DFT results

[optB86b-vdW] pyrite-type SiN2, -1.2% biaxial strain in the (001) plane (remark: doubtful): hole mass (harmonic mean over directions) = 0.725 m_e
[r²SCAN+D3(BJ)] triclinic C4H8N3O4P (space group P1) (remark: doubtful): hole mass (harmonic mean over directions) = 5.286 m_e